DFT results

Task: estimate the RPBE result for the (001) surface of PdAg5Cd (space group Imm2).
Answer: E_ads(H) from RPBE 0.22 eV

Q: What does RPBE give for a (10-12)-oriented surface of Sc2Rh3Ir intermetallic (space group P63/mmc, no. 194)?
A: The E_ads(C) from RPBE is 1.48 eV.

Q: What does our DFT code (PBEsol) give for the Si supercell containing 1 As, 1 F and 2 H with 2 host Si missing (model 240628)?
A: The E − E_start is -1.98 eV.

Q: What does r²SCAN+rVV10 give for BaAl4 intermetallic (space group I4/mmm, no. 139)?
A: The theoretical density is 3.48 g cm⁻³, the energy relative to competing phases is -104 meV per atom, the cohesion energy is 3.73 eV/atom and the total DOS at the Fermi energy is 0.23 per eV per atom.
In the lab, it shows a density of 3.54 g/cm³ (X-ray density).

Task: estimate the HSE06 result for UO2(SO4) (space group P-1, no. 2).
Answer: calculated E_g 4.4 eV

Task: estimate the r²SCAN+rVV10 result for B3 BeS.
Answer: ΔH_f -1.2 eV/atom
As measured, it has a formation enthalpy of -233.9 kJ/mol (298 K).

Q: What does r²SCAN+rVV10 give for Cs2Ru3Rh3P5 (space group Imm2)?
A: The volume is 20 A^3/atom.

Task: estimate the VASP (PBEsol) result for GaSb grown at 700 °C (anion share 0.92) with Be at a doping level of 10^20.54 cm⁻³ (remark: in holes, at the solubility limit).
Answer: log10 of the maximum achievable doping in cm⁻³ 20.53

Q: What does r2SCAN give for Ho2ScNi2 intermetallic (space group P4/mbm, no. 127) (remark: 4f levels left out)?
A: The calculated E_g is 0.0 eV.

Q: What does r2SCAN give for Ba2SrYPd4 intermetallic (space group Pmm2, no. 25)?
A: The ΔH_f is -0.6 eV/atom.

Task: estimate the r2SCAN result for a (110)-oriented surface of barium nickel phosphide Ba2NiP (space group Cmcm, no. 63) (no spin).
Answer: surface energy per unit area 0.2 J m-2

Q: What does r2SCAN give for the gallium hafnium nitride GaHf2N3 (space group P21/m, no. 11)?
A: The ΔH_f is -1.3 eV/atom.